non-crystalline InGaZnO₄ formed by cooling at 3 kelvin per picosecond, O atom (bonded to 1 In, 1 Ga and 2 Zn; 2.88 Å from the defect) at an O vacancy (charge +2; the missing O was bonded to 1 In, 1 Ga and 2 Zn; nearest metals Zn at 2.1 Å, Zn at 2.3 Å, In at 2.5 Å, Zn at 3.0 Å and Ga at 3.1 Å) / DFT (r2SCAN) (remark: not checked against measurements; a learned potential made the glass; includes a lasting rearrangement of the glass; without the cell's charged background, about 0.2 eV higher per unit of positive charge; with the core hole its sign may differ) / ΔEB(O 1s, initial state) with respect to the pristine-film O average 0.29 eV / ΔEB(O 1s, initial state) with respect to the same site in the defect-free cell 0.18 eV
single copper adatom on Ru(0001) whose surface layer is a quarter Cr / r²SCAN+rVV10 (remark: not checked against measurements; the added element's arrangement is assumed) / minimum activation energy for surface diffusion by hopping 0.295 eV
Si substituting for Ni at the Σ3 (111)[1-10] symmetric tilt grain boundary in CsCl-type NiAl, one solute atom per 0.57 nm² / DFT (r2SCAN) (remark: not checked against measurements) / Rice-Wang strengthening energy per solute atom (positive = strengthening, negative = embrittling), solute left at its as-cleaved site -0.93 eV / ΔW_sep (solute at its as-cleaved surface site) -0.26 J m⁻² / as-cleaved fracture-surface segregation energy relative to substitutional solute in bulk NiAl (negative = attractive) -2.23 eV
short-circuited IrO₂(100)/Hf₀.₅Zr₀.₅O₂(001)/IrO₂(100) capacitor with a polar Pca2_1 film and O-terminated electrodes, 8 cation planes thick, ordered alloy, rutile IrO2 strained to fit the film, abrupt single-domain model, polarization counted from cubic fluorite, polarized from bottom to top, with one O moved from the film's outermost layer into the electrode at the top interface, one per 79 Å², neutral cell, planes counted from the interface that the polarization points away from / r²SCAN+rVV10 (remark: not checked against measurements; an electrode reconstructed; the film became distorted at an interface) / Fermi-level-referenced band shift from the defect at cation plane 1 0.00 eV / Fermi-level-referenced band shift from the defect at cation plane 2 0.01 eV / Fermi-level-referenced band shift from the defect at cation plane 3 0.03 eV / Fermi-level-referenced band shift from the defect at cation plane 4 0.03 eV / Fermi-level-referenced band shift from the defect at cation plane 5 0.03 eV / Fermi-level-referenced band shift from the defect at cation plane 6 0.02 eV
gaseous Ir(Me-amd)(cod)⁻, doublet, anion of: (1,5-cyclooctadiene)(N,N'-dimethylacetamidinato)iridium / ωB97X-D3(BJ) (remark: more diffuse functions might bind the anion more; the ion is at best metastable) / iridium–nitrogen distance (centre to ligand) 2.029 angstrom / min. Ir-C distance (centre to ligand) 2.079 angstrom / longest center-to-ligand Ir–C distance 2.100 angstrom / N–Ir–N angle 65 ° / N-Ir-cod angle 148 degrees
amorphous In-Ga-O with In:Ga = 1:1, O atom (bonded to 2 In and 1 Ga at 1.88 to 2.14 Å), defect-free, melt-quenched sample 3 / r²SCAN with semicore states (remark: such values missed their lab check; a learned potential made the glass) / ¹⁷O C_Q 5.66 MHz
vapor-phase H₂ addition to RuO₄ producing RuH(O)₃(OH) / ωB97M-V//ωB97X-D3(BJ) (remark: not checked against measurements) / activation enthalpy ΔH‡ at 298 K for the singlet pathway from isolated reactants 243.2 kJ/mol
atomic I adsorbed on Si-terminated hexagonal MoSi2(10-11) / detailed balance with unit sticking on RPBE//rev-vdW-DF2 (remark: the same calculation in rev-vdW-DF2 missed its lab check on binding energies; the surface itself rearranges) / log10(k_des/s⁻¹) at 200 °C -7.1 / log10(k_des/s⁻¹) at 300 °C -3.4 / log10(k_des/s⁻¹) at 400 °C -0.8
hydrogen-terminated silicon (111) with one hydrogen atom on every surface atom, band of the N-C stretch of CH2 bonded to C and N (mixed with the N-C stretch of CH3 bonded to N; skeletal bend at Hf bonded to three N and Si; 3 modes per cell) at the reacting site after the step Si-H* + Hf(NEtMe)4 → Si-Hf(NEtMe)3* + HNEtMe, 1.2 nm² surface cell / rev-vdW-DF2 (remark: the product may have lower forms) / mean bond distance of the stretching bonds 1.460 angstrom
reduction half-reaction [RuF₂(H₂O)₄]⁺ + e⁻ → [RuF₂(H₂O)₄] in water / PBE0-D3(BJ)/SMD//B3LYP-D4 with no outer waters and a literature proton hydration energy (remark: the same calculation in ωB97M-V/SMD missed its lab check; the method's mean absolute error on like measurements is 0.38 V) / standard electrode potential vs SHE -0.49 V
dissociation of adsorbed AlI₃ into adsorbed AlI₂ and I on Mo(111) / rev-vdW-DF2 (remark: this method puts whole depositions too far uphill) / reaction energy with each species adsorbed separately -0.62 eV
TiN(001)/a-SiO₂/TiN(001) stack with 1.7 extra O atoms per nm², O atom (bonded to 1 Si at 1.60 Å and 1 Ti at 1.88 Å with an angle of 142°; 1.9 Å into the amorphous SiO2 from the electrode's outer plane) in a stack / r²SCAN ΔSCF (remark: atoms' shifts narrowly missed their lab check; one small model of the interface; the shift's zero is unsure by a few tenths of an eV) / O 1s CLS vs. mean BE in a-SiO₂ at 3–5.5 Å from the metal -2.22 eV
hydroxylated monoclinic HfO2(-111), with 2.3 terminal OH and 2.3 bridging OH per nm², band of the bend of OH bonded to two Hf (mixed with the antisymmetric Hf-O stretch of O bonded to three Hf; the 3rd highest in wavenumber of 5 such; one mode per cell) at the reacting site after the step O-HfCl3* + H2O → O-HfCl2(OH)* + HCl (earlier: HfCl4 binds at O-H and loses Cl as HCl), 1.3 nm² cell / r²SCAN+rVV10 (remark: not checked against measurements; the product may have lower forms) / per-cell infrared absorption intensity for light polarized normal to the surface 0.0 km/mol
C₂H₄ on the (111) surface of rhodium precovered with 4.0 CH species per nm², supercell area of 1.01 nm² / optB88-vdW//rev-vdW-DF2 (remark: the same calculation in rev-vdW-DF2 missed its lab check on clean surfaces) / ΔE_ads (negative for stable adsorption) -1.04 eV / shift in adsorption energy vs. the clean surface (positive if weaker) 0.19 eV
beta-Si3N4 [P63/m], Ge on Si's site, charge -2, atom: N with 2 Si at 1.62 Å, 1.8 Å from the defect / r²SCAN ΔSCF (remark: such values missed their lab check) / N 1s core-level shift relative to the same site in the perfect crystal -3.54 eV / N 1s core-level binding energy shift relative to the average over N sites in the perfect crystal -3.84 eV / N 1s initial-state CLS vs. the equivalent site in defect-free bulk -3.39 eV / final-state contribution to the N 1s core-level shift relative to the same site in the perfect crystal -0.15 eV
surface reaction cyclo[CH(SiCl₃)CHCHCHCH](ads) → Cp(ads) + SiCl₃(ads) on Si-terminated TiSi(210) (b < c < a setting) / r²SCAN+rVV10//rev-vdW-DF2 (remark: not checked against measurements) / reaction energy with each species adsorbed separately -1.66 eV
unsupported 6-cation-layer ZrO₂ (1̄11) slab cleaved from the monoclinic P21/c phase, Zr-site Al doping at mid-thickness, 2 Al and 1 vacant O site per 44 Å² of film, uncapped / r²SCAN+rVV10 (remark: not checked against measurements; the doped film is only metastable; the k-mesh can miss a band edge) / ionization potential (IP) at the face with the higher vacuum level 6.87 eV / ionisation energy on the lower-vacuum-level side 6.83 eV / E_vac − E_CBM at the surface with the higher vacuum level 2.85 eV / electron affinity of the surface with the lower vacuum level 2.80 eV / calculated band-gap energy (counting any surface states) 4.02 eV
hydroxylated (111) surface of bixbyite-type In₂O₃ with a bridging OH coverage of 3.4 nm⁻², Si atom (in C3H9Si; bonded to 3 C, and to O of the surface) of the adsorbed product of the step O-H* + SiMe3(NMe2) → O-SiMe3* + HNMe2, surface coverage 0.56 nm⁻² / PBEsol ΔSCF on r²SCAN+rVV10 geometries (remark: not checked against measurements; the product may have lower forms) / Si 2p3/2 CLS (reference: Si bonded to N and 3 C in SiMe3(NMe2) vapor) -1.04 eV
the aqueous half-reaction [Ce(C4H4O6)(H2O)6]²⁺ + e⁻ ⇌ [Ce(C4H4O6)(H2O)6]⁺, ligand, in any protonation state: L-tartrate / LC-ωPBE-D3(BJ)/SMD//B3LYP-D4 with no outer waters and a literature proton hydration energy (remark: the same calculation in ωB97M-V/SMD missed its lab check; the method's mean absolute error on like measurements is 0.44 V) / standard electrode potential vs SHE 2.32 V
SiOCH, modeled as methylated amorphous SiO₂ with 2.8 Si-CH₃ and 1.4 OH per nm², bis(diethylamino)silane adsorbed on a full inhibitor layer of (dimethylamino)trimethylsilane (bound by SiMe3(NMe2) + H* → SiC3H9* + C2H7N; 0.7 per nm²), surface cell area 1.45 nm² / r²SCAN+rVV10 (remark: not checked against measurements; one patch of a glass that a learned potential made; the slab may have a lower form) / adsorption energy for molecular (undissociated) adsorption, negative if favourable -0.76 eV
NiCp2 adsorbed on bare NiSi(010), in the setting Pnma, whose b is the shortest axis, molecularly adsorbed at 0.89 per nm² / vdW-DF2 (remark: partly dissociated, with a bond stretched by over 18%; the thin slab distorts; the surface is metastable, as it has a lower form) / shortest bond length between an C atom of the adsorbate and an Si atom of the surface 1.99 angstrom
[Ti(C₆H₄O₂)₂(H₂O)₂](aq), octahedral, singlet, ligand bound by 4 phenolic O; ligand, in any protonation state: catecholate / B3LYP-D4/C-PCM with 12 explicit outer waters / mean bond length from Ti to the ligand's phenolic O 1.941 Å / mean Ti–O(water) bond distance 2.059 angstrom / nHB donated to outer-shell waters 4 / hydrogen-bond number NHB (donor: outer waters, acceptor: solute) 4
gas-phase dissociation SnH2(PMe3) → SnH(PMe3) + H / CCSD(T)//ωB97X-D3(BJ) (remark: not checked against measurements) / bond cleavage energy at 0 K 2.70 eV
gas-phase ion-pair formation e⁻ + BEtCl2 → BCl2⁻ + C2H5⁺ + e⁻ / PBE0-D3(BJ)//ωB97X-D3(BJ) (remark: not checked against measurements) / thermochemical threshold Eth(0 K) 11.24 eV
gaseous AlH2(nBu), name: butyldihydridoaluminium / ωB97M-V without VV10//ωB97X-D3(BJ) / electric dipole moment 1.68 D
an isolated pair of neutral Rh and Cs atoms, lowest electronic state found, head-on collision, by centre-of-mass energy / scalar-relativistic Hartree-Fock (remark: not checked against measurements) / internuclear separation at closest approach for E = 3000 eV 0.522 angstrom
gaseous Si(NH2)3⁻, singlet, anion of: triamidosilicon / ωB97X-D3(BJ) / min. Si-N distance (centre to ligand) 1.812 angstrom / longest center-to-ligand Si–N distance 1.828 angstrom / smallest angle between two Si–N bonds at the same Si atom 93 ° / largest ∠N–Si–N 109 °
the reaction Al(CH3CH(CH2)CH3)Br2* → AlBr2* + CH3CH(CH2)CH3* on Al-terminated Al3Ti(110) / optB88-vdW//rev-vdW-DF2 (remark: this method puts whole depositions too far uphill) / reaction energy with each species adsorbed separately 0.31 eV
the gas-phase reaction Sn(dmap)2 → Sn(dmap) + dmap, dmap: 1-dimethylamino-2-propoxo / a collision-limit estimate on CCSD(T)//PBE0-D3(BJ) (remark: not checked against measurements) / upper bound on log10(k∞/s⁻¹) at 200 °C -23.5 / upper bound on log10(k∞/s⁻¹) at 300 °C -15.6 / upper bound on log10(k∞/s⁻¹) at 400 °C -10.0
HfO₂ on Si(001) with a nitrided SiO₂ interfacial layer, Si dangling bond (backed by three Si) (charge 0; spin moment 1 μB; 1.1 Å into the Si from the Si/SiO2 interface at the channel's upper face; nearest its centre are Si at 0.0 Å, Si at 2.3 Å and Si at 2.3 Å) in a stack / PBEsol on HSE06 geometries (remark: atoms' shifts narrowly missed their lab check; one small model of the interface) / change in Si 2p binding energy on introducing the defect (initial-state model, single atom, lower in value of 2 kinds of site 3.2 Å from the defect centre) 0.00 eV / initial-state ΔBE(Si 2p) due to the defect (single atom, higher ΔBE of 2 site types 3.2 Å from defect center) 0.10 eV / defect-induced Si 2p core-level binding-energy shift without final-state effects, for an individual atom 3.4 Å from the defect centre -0.05 eV / defect-induced initial-state Si 2p binding-energy shift averaged over 2 atoms 3.7 Å from the defect center -0.01 eV / defect-induced initial-state Si 2p binding-energy shift averaged over 3 atoms 3.8 Å from the defect center 0.02 eV / defect-induced O 1s core-level binding-energy shift without final-state effects, for an individual atom 3.9 Å from the defect centre -0.02 eV
near-interface V_Si in the Si(001)/SiO₂ system, interface model 3, 2.0 Å deep on the Si side of interface 2, 4 Si bonds at the site / TASK (remark: one site in one model; one charge is only metastable; the defect moves or rebonds away from this site; includes a wider rearrangement of the stack; not converged with the cell's size; the same calculation in HSE06 missed its lab check) / energy of the +1/0 charge transition level above the valence-band maximum of silicon -1.56 eV / energy of the 0/-1 charge transition level above the valence-band maximum of silicon 1.13 eV / energy of the 0/-2 charge transition level above the valence-band maximum of silicon 1.24 eV / energy of the -1/-2 charge transition level above the valence-band maximum of silicon 1.35 eV
wurtzite GaN with Y on 33.3% of the cation sites, (0001) film at +2% biaxial strain, one quasi-random Ga32Y16N48 cell, uniform polarization reversal through the layered hexagonal structure / DFT (LDA) (remark: not checked against measurements) / energy barrier to polarisation reversal, ΔEb 241.9 meV per formula unit / total energy change on polarization reversal with the dopant configuration frozen -0.3 meV per formula unit